Computed values

Calculations on CaB2ZrS3O3 in P1 with r²SCAN yield a lowest optical phonon at the zone centre (negative if imaginary) of 99.89 cm⁻¹, a mean electronic relative permittivity of 4.887 and a long-wavelength refractive index (mean over directions) of 2.211. Calculations on PdIrBa2O6 in Fm-3m with GGA-PBEsol (remark: not the ground state; doubtful) yield a bulk modulus of 137 GPa. With GGA-PBEsol, we obtain for V2HfSSe5 in P3m1 (remark: doubtful: it includes the strain energy of another functional's geometry) an energy of formation of -0.93 eV per atom. With SevenNet-l3i5 (machine-learned potential), we obtain for Ag3MnCa2Ge4 in C222 a volume of 20.2 Å³ per atom.